α-cristobalite SiO2(101) surface with 4.9 single silanol groups per nm², Si atom (in C4H15HfN2O3Si; bonded to H, O and 2 N) of the adsorbed product of the step Hf-O-H* + SiH(NMe2)3 → Hf-O-SiH(NMe2)2* + HNMe2 (earlier: HfCl4 binds at O-H and loses Cl as HCl, then H2O replaces the grafted group's Cl with OH, releasing HCl (three times)), adsorbate coverage of 0.61 per nm²
functional: HSE06 ΔSCF on r²SCAN+rVV10 geometries
remark: not checked against measurements; the product may have lower forms
core-level Si 2p3/2 binding-energy shift (relative to Si bonded to H and 3 N in gaseous SiH(NMe2)3): 1.01 eV

bare Ru(0001) slab, Si atom (in Cl2Si; bonded to 2 Cl, and to 3 Ru of the surface) of reacted Si2Cl6 (split into ClSi (on Ru), 3 × Cl (on Ru) and Cl2Si (on Ru)), adsorbate coverage of 0.99 per nm²
functional: RPBE ΔSCF on r²SCAN+rVV10 geometries
remark: not checked against measurements; other products may be lower
core-level Si 2p3/2 binding-energy shift (relative to Si bonded to 3 Cl and Si in gaseous Si2Cl6, after adding the adsorbate-free surface's work function): -3.50 eV